A N–Ca defect pair (N_O–Ca_Hf) in m-hafnium oxide (charge 0, spin 1/2, on the O site with 3 Hf at a mean 2.08 Å, about C1 symmetry, nucleus: O with 3 Hf at 2.05 to 2.12 Å, 2.53 Å from the atom with the most spin) was studied in PBEsol on HSE06 geometries, where its isotropic hyperfine parameter a for ¹⁷O equals -5.77 MHz, its electron–nuclear dipolar coupling constant T for ¹⁷O (A∥ = A_iso + 2T) equals -6.57 MHz, its oxygen-17 quadrupole coupling constant (QCC) equals -0.66 MHz and its ∫(ρ↑ − ρ↓) dV over the atom's Voronoi cell equals 0.040 electrons.